crystal  symmetry  system  theory  remark  surface energy [J/m2]
(010)-oriented BaSrCrO$_4$ surface  No. 11  14.4 Å thin film  r²SCAN+rVV10  doubtful: it includes the strain energy of another functional's geometry  0.73